Calculated properties

Y3Pd4Zn4 (Immm, #71) was studied in r2SCAN, where its yttrium 4d occupation number per atom equals 2.1, its mean energy of the filled yttrium 4d states measured from the Fermi level equals -2.49 eV, its palladium 4d occupation number per atom equals 9.4, its mean energy of the filled palladium 4d states measured from the Fermi level equals -3.39 eV, its zinc 3d occupation number per atom equals 10 and its mean energy of the filled zinc 3d states measured from the Fermi level equals -7.36 eV. Within r2SCAN+rVV10, TbScSb (P4/nmm, #129) is found to have a Tb-5d N(EF) per eV per Tb atom of 0.79, a Sc-3d N(EF) per eV per Sc atom of 0.90, a Sb-5s N(EF) per eV per Sb atom of 0.007 and a Sb-5p N(EF) per eV per Sb atom of 0.091. Within r2SCAN, InIr4Se8 (F-43m) is found to have a plasma frequency ωp of 1.49 eV, a Fermi-surface rms average of vF of 1.72 ×10⁵ m/s and a ρλ of 40.6 ×10⁻¹⁶ Ω m². Within r2SCAN shifted to the HSE06 gap, Na6O(AsO4)I (F-43m, #216) is found to have a long-wavelength index of refraction of 1.64, an optical permittivity ε_opt of 2.70, a real refractive index (589 nm) of 1.67, a reciprocal dispersive power of 29, a threshold energy for direct absorption of 1 per micrometer of 3.72 eV and a computed onset energy in excess of the band gap Eg of 0.08 eV.